Ti4IrNi3 (R-3m), ε_biax = +1.6% in the (0001) plane by GGA-PBEsol -> density of states within about 0.2 eV of the Fermi level 1.268 states/eV per atom, energy relative to the unstrained cell 5.643 meV/atom, mean in-plane stress, positive in tension 4.132 GPa
D1a MoNi4, +2% biaxial (110) strain at constant perpendicular cell length by mBEEF -> density of states within about 0.2 eV of the Fermi level 1.039 states/eV per atom
ZrTi2PdSi4 (Pm), +2.4% biaxial (010) strain at constant perpendicular cell length by GGA-PBEsol -> density of states within about 0.2 eV of the Fermi level 0.464 states/eV per atom, energy relative to the unstrained cell 16.22 meV/atom, mean in-plane stress, positive in tension 6.879 GPa
Ti6Si2BC (C2/m) by GGA-PBEsol -> density of states within about 0.2 eV of the Fermi level 0.659 states/eV per atom
Ti2Ni4ZnAl (P-3m1), -2.4% uniaxial strain along [1-100] by HSE06 -> density of states within about 0.2 eV of the Fermi level 0.600 states/eV per atom, energy relative to the unstrained cell 3.260 meV/atom, uniaxial stress, positive in tension -3.715 GPa
BaFeO2H (P4/mmm) by PBEsol+SOC -> density of states within about 0.2 eV of the Fermi level 0.422 states/eV per atom, largest spin moment on one atom 2.504 μB, largest orbital moment on one atom, in size 0.034 μB
TaMoNiAl (F-43m), +0.75% strain applied along the [001] axis by LDA -> density of states within about 0.2 eV of the Fermi level 0.526 states/eV per atom, mean Fermi velocity 2.326 10⁵ m/s
NaGaAs (C2/m) by LDA -> density of states within about 0.2 eV of the Fermi level 0.098 states/eV per atom
Pt2PdSi2 (P4/mbm) by HSE06 -> density of states within about 0.2 eV of the Fermi level 0.101 states/eV per atom
FeGeOS (P4/nmm) by LDA (VWN) -> density of states within about 0.2 eV of the Fermi level 0.722 states/eV per atom, spin polarisation near the Fermi level -46.66 %, largest spin moment on one atom 3.071 μB
Ir2AgRu4 (Imm2), at 6 GPa by GGA-PBEsol -> density of states within about 0.2 eV of the Fermi level 0.936 states/eV per atom
Ga2NAs (R3m), ε_biax = +1.6% in the (0001) plane by r²SCAN -> density of states within about 0.2 eV of the Fermi level 0.107 states/eV per atom, energy relative to the unstrained cell 5.193 meV/atom, mean in-plane stress, positive in tension 3.050 GPa
TiCoAg (I4mm), under 7.5 GPa by r²SCAN -> density of states within about 0.2 eV of the Fermi level 0.524 states/eV per atom, mean Fermi velocity 2.624 10⁵ m/s
FeCo3Ge (Cmcm), at 6 GPa by r²SCAN -> density of states within about 0.2 eV of the Fermi level 0.526 states/eV per atom, spin polarisation near the Fermi level -37.15 %, largest spin moment on one atom 3.014 μB
β1-Ni3Si, ε_biax = +1% in the (110) plane by HSE06 -> density of states within about 0.2 eV of the Fermi level 0.331 states/eV per atom, mean Fermi velocity 1.933 10⁵ m/s, energy relative to the unstrained cell 2.826 meV/atom, mean in-plane stress, positive in tension 4.259 GPa
RuIrCo (P3m1) by TM -> density of states within about 0.2 eV of the Fermi level 0.975 states/eV per atom, spin polarisation near the Fermi level -5.97 %, largest spin moment on one atom 1.726 μB